| Crystal | Space group | System | Functional | Remark | Result |
|---|---|---|---|---|---|
| the gas-phase dissociative electron attachment e⁻ + Mo(MeCp)(CO)(NO) → Mo(MeCp)(CO) + NO⁻ | - | - | r2SCAN-D4//ωB97X-D3(BJ) | not checked against measurements; a ground state's spin is unsure | 0 K thermochemical threshold energy 3.45 eV |
| BaPd$_2$P$_4$ | I4/mmm | crystal structure from r2SCAN | r2SCAN | - | Sharvin conductance per unit area through the (001) plane 0.201 ×10¹⁵ S/m²; Sharvin conductance per unit area through the (100) plane 0.248 ×10¹⁵ S/m²; Sharvin conductance per unit area through the (110) plane 0.266 ×10¹⁵ S/m²; Sharvin conductance per unit area through the (101) plane 0.236 ×10¹⁵ S/m²; Sharvin conductance per unit area through the (111) plane 0.247 ×10¹⁵ S/m² |
| AlN(10-10), with one OH on each top Al and one H on each top N, after adsorbing 8.6 HF per nm² | - | 0.93 nm² cell | RPBE//r2SCAN+rVV10 | a rebuilt layer, which a real surface needn't reach; the starting surface has a lower form | vacuum level shift relative to the unmodified surface, referenced to the electrostatic potential deep in the slab -1.79 eV |
| 3C-silicon carbide | F-43m | $\mathrm{Cl_{i}}$ defect | HSE06 | a lower state may be missing; this method missed its lab check | (+/0) level relative to the valence band maximum 2.15 eV; (+/0) level's depth below the conduction band minimum 0.08 eV |
| gas-phase dissociation TiCp(NMe2) → Ti(NMe2) + Cp | - | - | B2GP-PLYP-D3(BJ)//ωB97X-D3(BJ) | not checked against measurements; a ground state's spin is unsure | dissociation energy at 0 K 4.45 eV |
| gas-phase reaction cyclo[CH(CH3)CH2CH2CH2CH2CH2] → cyclo[CH(CH3)CH2CH2CHCHCH2] + H2 | - | - | RPBE//PBE0-D3(BJ) | not checked against measurements | heat of reaction, ΔH, at 298 K 97.3 kJ/mol |
| nickel monosilicide | Pnma | MnP-type, b < a < c, (101)[010] shear, all other stress components relaxed | r2SCAN | this method missed its lab check; not well converged with the k-mesh, so an early peak may not be real; the crystal gives way abruptly | theoretical shear strength at the first true-stress peak 12.7 GPa |
| zinc oxide | - | $\mathrm{V_{Zn}}$–$\mathrm{N_{O}}$ center, charge 0, spin 1/2, about C1 symmetry, nucleus: Zn with 3 O at 1.96 to 2.02 Å and 1 N at 1.99 Å, 1.99 Å from the atom with the most spin | r2SCAN on HSE06 geometries | this charge is never the stable one; the sign means little, as η is near 1 | eQV_zz/h (⁶⁷Zn) -16.7 MHz |